Computed values

[RPBE on r2SCAN geometries] Si(100)-(2×1) where each dimer bears one NH2 on one atom and one H on the other, the NH2 all on the same side of the row, recoil ejection of H from the surface, H bonded to 1 surface Si atom and 0.89 Å lower than the highest atom, initial velocity along the outward normal, 1.18 nm² supercell, T = 0 K (remark: the same calculation in r2SCAN missed its lab check on differences between elements' cohesive energies): frozen-atom removal energy (to take neutral H far away with every atom frozen) = 3.34 eV
[r2SCAN] initially bare Al(111), then modified (added O: 1.2 per nm²), recoil ejection of AlO from the surface, kick along the outward normal to the group AlO as a whole with ligands that it shared with its neighbours, which has 9 Al-Al and 2 O-Al bonds to the surface and whose Al lies 0.76 Å below the highest atom, 0.83 nm² cell at 0 K (remark: this method missed its lab check on differences between elements' cohesive energies): frozen-atom removal energy (to take neutral AlO far away with every atom frozen) = 6.69 eV
[r2SCAN] initially bare amorphous HfO2, then with 10.0 HCl per nm² added, recoil ejection of HCl from the surface, kick to the intact HCl along the outward normal, no covalent anchoring, Cl sitting 1.31 Å lower than the highest atom, cell area 1.19 nm², 0 K (remark: not checked against measurements; a learned potential made the glass): frozen-atom removal energy (to take neutral HCl far away with every atom frozen) = 0.39 eV
[r2SCAN+rVV10 on r2SCAN geometries] Br-modified Cu(110) (8.4 Br nm⁻² added to the bare surface), recoil ejection of Br from the surface, T = 0 K, cell area A = 0.72 nm², outward recoil ⊥ surface, Br bound to 5 substrate Cu atoms, height −0.16 Å relative to the topmost atom (remark: the same calculation in r2SCAN missed its lab check on differences between elements' cohesive energies): frozen-atom removal energy (to take neutral Br far away with every atom frozen) = 3.08 eV